DFT results

DFT-HSE06 predicts that Na2WTcO6 [P21/c] has a HSE06 band gap of 1.21 eV.
DFT-PBE predicts that LiB3 [P4/mbm] has a net magnetic moment μ of 0.00 μB per atom.
r2SCAN+rVV10 predicts that Ni2HfTe3 [P21/m] has a formation energy from the elements of -0.55 eV atom⁻¹.
r2SCAN+rVV10 predicts that hafnium selenite [P-3] has a net magnetic moment μ of 0.00 μB per atom.
DFT-r2SCAN predicts that Gd3HgB [Pm-3m] has a B_0 of 56 GPa.
r2SCAN+rVV10 gives BiPt2Te3 [P-3m1] a calculated band gap E_g of 0.00 eV.
DFT-PBEsol predicts that TlCuSb2Te4 [Cmc21] has a net magnetic moment μ of 0.00 μB per atom.
DFT-PBE gives Li3MgTaO5 [P-1] a volumetric mass density of 5.25 g/cm³, a decomposition energy ΔE_d (compound minus competing phases) of 19 meV atom⁻¹ and an atomisation energy per atom of 5.53 eV atom⁻¹.
DFT-r2SCAN predicts that RbAgC2 [P42/mmc] has a net magnetic moment μ of 0.00 μB per atom.
DFT-r2SCAN predicts that KCuPdS3 [C2/m] has a volumetric mass density of 3.11 g/cm³, a decomposition energy ΔE_d (compound minus competing phases) of 73 meV atom⁻¹ and an atomisation energy per atom of 3.54 eV atom⁻¹.
r2SCAN+rVV10 predicts that HgBO2 [Cmce] has a net magnetic moment μ of 0.00 μB per atom.
DFT-r2SCAN predicts that ZrBeSi [P-6m2] has a net magnetic moment μ of 0.00 μB per atom.